compound  space group  system  method  remark  result
RuAl$_{2}$  Fddd, No. 70  -  optB88-vdW//rev-vdW-DF2  not checked against measurements  harmonic free energy of formation at 200 °C -0.671 eV/atom; harmonic free energy of formation at 300 °C -0.665 eV/atom; harmonic free energy of formation at 400 °C -0.659 eV/atom
amorphous Al$_{2}$O$_{3}$ film surface with an areal OH density of 7.2/nm²  -  reaction O-H* + MoO2Cl2 → O-MoO2Cl* + HCl at a full inhibitor layer of CF3C2H4SH (bound by CF3C2H4SH + OH* → C3H4SF3* + H2O; 2.7 per nm²), less one molecule per cell,, 1.11 nm² cell, gas at 10 Pa  transition-state theory on rev-vdW-DF2//r²SCAN+rVV10  not checked against measurements; from a constrained structure, not a true saddle; one patch of a glass that a learned potential made; the slab has a lower form; with estimated vibrations  log10 of the net rate per site in s⁻¹, ignoring competing reactions (250 °C) -2.0; log10 of the net rate per site in s⁻¹, ignoring competing reactions (400 °C) -1.6; log10 of the net rate per site in s⁻¹, ignoring competing reactions (550 °C) -1.3
perovskite SrTiO$_{3}$ with 1 Ti replaced by Nb and 1 O by N in a supercell of 4 formula units  -  lowest arrangement found, stress-free, space group P4  HSE06 on r²SCAN+rVV10 geometries  not checked against measurements  calculated band gap 3.11 eV
hydroxylated monoclinic HfO2(-111), with 2.3 terminal OH and 2.3 bridging OH per nm²  -  O atom (in C7H12HfNO; bonded to H and Hf, and to Hf of the surface) of the adsorbed product of the step O-Hf(C5H5)(NMe2)2* + H2O → O-Hf(C5H5)(NMe2)(OH)* + HNMe2 (earlier: HfCp(NMe2)3 binds at O-H and loses NMe2 as HNMe2), coverage 0.76 per nm²  r²SCAN ΔSCF on r²SCAN+rVV10 geometries  its lab check passed, but had no case like this; the product may have lower forms  core-level O 1s binding energy (from the vacuum level of the adsorbate-free surface, calibrated to one measured line) 537.31 eV; core-level O 1s binding-energy shift (relative to the substrate's own line) 2.11 eV; initial-state part of the O 1s shift (relative to the substrate's own line) 1.06 eV; final-state (screening) part of the O 1s shift (relative to the substrate's own line) 1.05 eV
amorphous phase of In-Ga-Zn-O with 3:1:2 cation stoichiometry  -  O atom (bonded to 3 In and 1 Zn; 3.06 Å from the defect) at an O vacancy holding two H (charge 0; as two H on metals; the missing O was bonded to 2 In, 1 Ga and 1 Zn; nearest metals In at 2.1 Å, In at 2.1 Å, Ga at 2.3 Å, Zn at 2.8 Å and Ga at 3.3 Å)  LAK on r²SCAN geometries  such values missed their lab check; a learned potential made the glass; includes a lasting rearrangement of the glass  quadrupole coupling C_Q of ¹⁷O 2.40 MHz
Ru (elemental ruthenium)  Fm$\bar{3}$m, No. 225  (110) cleavage, cut between atomic planes 1.34 Å apart  r²SCAN  -  traction (at a rigid opening of 1.05 Å) 31.5 GPa; traction (at a rigid opening of 1.4 Å) 24.6 GPa; traction (at a rigid opening of 1.9 Å) 15.6 GPa; traction (at a rigid opening of 2.6 Å) 6.97 GPa; traction (at a rigid opening of 3.6 Å) 2.00 GPa
amorphous SiO$_{2}$ film surface with an areal OH density of 4.1/nm²  -  Mo(CO)6 adsorbed, 1.45 nm² cell  transition-state theory on optB88-vdW//r²SCAN+rVV10  not checked against measurements; one patch of a glass that a learned potential made; the slab has a lower form  Arrhenius activation energy of molecular desorption (250 °C) 0.84 eV; log10 of the rate constant of molecular desorption in s⁻¹ (150 °C) 7.5; log10 of the rate constant of molecular desorption in s⁻¹ (250 °C) 9.5; log10 of the rate constant of molecular desorption in s⁻¹ (350 °C) 10.8; log10 of the rate constant of molecular desorption in s⁻¹ (450 °C) 11.7
Ca–Ni pair (neutral atoms, isolated)  -  lowest electronic state found, relative to the separate atoms  scalar-relativistic ωB97M-V  not checked against measurements  interaction energy (1.8 Å apart) 0.369 eV; interaction energy (2 Å apart) -0.190 eV
nitrogen-doped polar orthorhombic ZrO$_{2}$ (space group Pca2_1), N on 3.12% of anion sites, compensating V_O on 1.56% of O sites  -  (111) film at +2% biaxial strain, Zr32O61N2 cell  LDA  not checked against measurements  calculated band gap (counting any defect levels) 3.25 eV
AlN(0001), with NH2 on three in four of the top Al atoms and NH3 on the rest, after replacing 3.0 NH2 per nm² by Cl  -  1.00 nm² cell  r²SCAN+rVV10  the polar slab has an unscreened field  shift of the vacuum level from the unmodified surface (against the potential deep in the slab) 0.97 eV
GaAs (gallium monoarsenide)  F$\bar{4}$3m, No. 216  As primary knock-on atom (PKA), bonded to 4 Ga, 144-atom cell at 0 K, kicked along [0.17 -1 0.01], 48° from pointing at a bonded neighbour, on a line that passes 1.6 Å from the Ga atom 4.4 Å ahead  r²SCAN molecular dynamics  not checked against measurements; from the kinematics of one head-on collision with a free atom  minimum Xe ion energy to give the threshold recoil (for any lasting damage) 16.2 eV; minimum electron energy to give the threshold recoil (for any lasting damage) 375 keV
RuSi (ruthenium monosilicide)  Pm$\bar{3}$m, No. 221  (100) surface plane, outer planes as cut: Ru/Si/Ru/Si at depths of 0.0/1.5/2.9/4.4 Å  optB88-vdW//rev-vdW-DF2  not checked against measurements  work function 4.70 eV